First-principles data

## low-density non-crystalline InGaZnO4 (mass density 4.75 g/cm³), In atom (bonded to 6 O; to 5 O without the defect; 3.03 Å from the defect) at interstitial H (charge +1; as a hydroxyl; nearest metals Ga at 2.5 Å, In at 2.8 Å, In at 2.9 Å, In at 3.0 Å and In at 3.0 Å)
r2SCAN results
remark: not checked against measurements; a learned potential made the glass; includes a lasting rearrangement of the glass; without the cell's charged background, about 0.2 eV higher per unit of positive charge; with the core hole its sign may differ
In 1s binding energy shift in the initial-state approximation, relative to the In mean in the pristine film: -0.19 eV
change in the atom's initial-state In 1s binding energy on introducing the defect: -0.20 eV